DFT results

We ran DFT (r2SCAN) on ZB GaAs (remark: doubtful: it includes the strain energy of another functional's geometry) and found that its E_f is -0.45 eV/atom. Experimentally, it has a formation enthalpy of -17 kcal/mol (298 K).

When YbReMnSb2 (#156) (uniaxial strain ε = +0.75% along [0001]) is calculated with DFT-PBE (remark: 4f moments left out), the magnetic moment is 0.46 μB/atom.

We ran DFT-PBEsol on a nanosheet of NbMoS4 (uniaxially strained in-plane by +1.5%, normal to a shortest lattice vector) and found that its a-axis lattice constant is 3.221 Å, its b-axis length is 5.688 Å, its mean NN distance is 2.414 Å, its thickness t measured between outermost atomic centres is 3.106 Å, its minimum first-shell distance around S is 2.408 Å and its first-shell S bond distance (max.) is 2.468 Å.

We ran PET-MAD-S 1.6 (machine-learned potential) on Ta2SiGe (#47) and found that its V/N is 16.2 Å³ per atom.

When W4S5Se3 (Cm) (Cm order with 35% unlike pairs) is calculated with DFT (LDA), the calculated Eg^dir is 1.098 eV.

We ran MACE-MPA-0 (machine-learned potential) on Zr2CrN (#194) and found that its modulus of rigidity (Hill average) is 45.53 GPa, its VRH-averaged elastic modulus E is 113.0 GPa, its single-crystal elastic constant C11 is 187.9 GPa, its single-crystal elastic constant C12 is 68.53 GPa, its single-crystal elastic constant C13 is 19.98 GPa and its single-crystal elastic constant C33 is 105.4 GPa.

We ran DFT-PBEsol on RuNi2Si6 (#71) and found that its density of states N(E) averaged over approximately EF ± 0.2 eV is 0.245 states/eV per atom.

We ran DFT-PBE on tetragonal HfO2 and found that its calculated band gap is 4.68 eV. In experiments on HfO2 (amorphous), the band gap is 5.7 eV (electron energy loss spectroscopy).

When TiSiC2 (P3m1) is calculated with rev-vdW-DF2 (remark: doubtful: it includes the strain energy of another functional's geometry), the E_f is -0.19 eV/atom.

When C15 ZrMo2 (Fd-3m) (-1.6% uniaxial strain along [110]) is calculated with DFT (r2SCAN), the density of states N(E) averaged over approximately EF ± 0.2 eV is 0.510 states/eV per atom, the ΔE vs. the undeformed cell is 2.744 meV per atom and the uniaxial stress (tension positive) is -2.919 GPa.

We ran DFT-PBEsol on Hf3Ti4N7 (#12) and found that its calculated band gap is 0.00 eV.

When WMo3Se2Te6 (#156) (-2.4% (0001) biaxial strain) is calculated with r²SCAN+rVV10, the a-axis lattice constant is 3.397 Å, the unit-cell edge length c is 28.18 Å, the density is 8.225 g cm⁻³, the mean NN distance is 2.647 Å, the minimum first-shell distance around Te is 2.696 Å and the first-shell Te bond distance (max.) is 2.704 Å.

We ran DFT (r2SCAN) on HgPbO3 (R32) and found that its calculated band gap is 0.00 eV.

When Ge3Si (#156) (+1.5% (0001) biaxial strain) is calculated with rSCAN, the ΔE vs. the undeformed cell is 5.941 meV per atom and the mean biaxial stress (tension positive) is 2.806 GPa.

We ran DFT-PBE on La5YO9 (#156) (+0.75% (11-20) biaxial strain) and found that its out-of-plane strain normal to (11-20) is -0.765 %.

When GaAlNAs (#156) is calculated with DFT (LDA), the V/N is 16.2 Å³ per atom.

We ran DFT-PBEsol on cubic PbHfO3 (#221) (remark: without LO-TO splitting) and found that its maximum zone-center phonon frequency (no LO-TO splitting) is 580 cm-1.

When Fe6CuSn4 (#166) (at a pressure of 20 GPa) is calculated with RPBE, the calculated band gap is 0.00 eV.

When PdAu (#166) (+3.6% biaxial strain parallel to (10-10), zero out-of-plane strain) is calculated with EAM (force field), the ΔE vs. the undeformed cell is 43.19 meV per atom and the mean biaxial stress (tension positive) is 10.95 GPa.

When chalcopyrite CuAlSe2 (#122) is calculated with DFT-PBE, the calculated Eg^dir is 0.845 eV. In experiments on it, the band gap is 2.6 eV.

We ran hybrid DFT (HSE06) on Cs3RbPt2Cl12 (#115) (+6.75% shear, axes [001] and [100]) and found that its calculated band gap is 3.41 eV.

We ran HSE06@PBE on La2BiAlO6 (#12) and found that its calculated band gap is 3.65 eV.

We ran DFT (r2SCAN) on LaRu3Si2 (P6/mmm) (at 12 GPa) (remark: doubtful: it relaxed to a cell whose proportions differ from the given one's by over 8%; without LO-TO splitting) and found that its maximum zone-center phonon frequency (no LO-TO splitting) is 488 cm-1.

We ran PET-OMat-S (machine-learned potential) on L12 Ag3In and found that its longitudinal sound velocity vl (polycrystalline) is 3.107 km/s, its aggregate shear-wave velocity VS is 1.127 km/s and its Debye temperature from elastic wave velocities is 142.8 K.

We ran EAM (force field) on TiTaW2 (#164) (uniaxial strain ε = +1% along [11-20]) and found that its V/N is 16.8 Å³ per atom.

We ran DFT-PBEsol on SbGaNP (Pm) (+0.75% uniaxial strain along [001]) and found that its density of states N(E) averaged over approximately EF ± 0.2 eV is 0.117 states/eV per atom, its ΔE vs. the undeformed cell is 0.174 meV per atom and its uniaxial stress (tension positive) is 0.412 GPa.

We ran DFT (LDA) on Bi2SbS3 (#156) and found that its E_f is -0.30 eV/atom.

We ran DFT-PBEsol on Ga3PSb2 (#44) and found that its Debye temperature from elastic wave velocities is 296.5 K.

When CoCuAl2 (#67) is calculated with LDA (VWN), the density of states N(E) averaged over approximately EF ± 0.2 eV is 0.118 states/eV per atom.

We ran DFT (r2SCAN) on CuSbBiS (P4/nmm) (at 3 GPa) and found that its density of states N(E) averaged over approximately EF ± 0.2 eV is 0.417 states/eV per atom.

When SbBN2 (#146) is calculated with PBE+D3(BJ), the CBM effective mass is 1.24 m_e.

When WReS3Te (#11) is calculated with DFT (r2SCAN) (remark: doubtful: it includes the strain energy of another functional's geometry), the E_f is -0.46 eV/atom.